Simulation summary

compound, symmetry, system, functional, remark, result
interstitial O in non-crystalline In-Zn oxide of metal ratio In:Zn = 1:2, -, "charge 0, as a peroxide ion, with O bonded to Zn at 1.97 Å, In at 2.09 Å, and O bonded to Zn at 2.06 Å, Zn at 2.12 Å, Zn at 2.18 Å", r²SCAN, a learned potential made the glass, r(O–O) 1.479 angstrom; highest harmonic frequency from a partial Hessian of the defect atoms only 872 1/cm; mean QTAIM charge of those O atoms -0.70 e
Si(110)-H surface with 3.2 nm⁻² of additional adsorbed H on top of one H per top Si atom, -, "reaction 1/2 H2(g) → H(surface), A = 1.25 nm² per surface cell", r²SCAN+rVV10, "this method missed its lab check on metals; a rebuilt layer, which a real surface needn't reach", mean energy of reaction for building up this coverage from zero 0.09 eV; mean ΔE_rxn from 1.6 nm⁻² up to this coverage -0.03 eV
W substituting for one Al atom in the top layer of Al/Rh-terminated RhAl(110), -, -, r²SCAN+rVV10 on rescaled rev-vdW-DF2 geometries, the same calculation in rev-vdW-DF2 missed its lab check on pure metals, substitutional energy of W at the Al site (μ_W and μ_Al from the pure solids) 3.21 eV; segregation energy ΔE_seg referenced to a like site 4.3 Å beneath the surface (negative values favour this site) -0.41 eV
osmium dioxide, "Pa-3, #205", r2SCAN lattice parameters and atomic positions, r²SCAN + spin-orbit coupling + Boltzmann transport with a constant relaxation time, the same calculation in r2SCAN missed its lab check on Hall coefficients for a constant mean free path, "ordinary Hall effect (OHE) coefficient at 295 K (weak field, negative for electrons) 5.12 ×10⁻¹⁰ m³/C"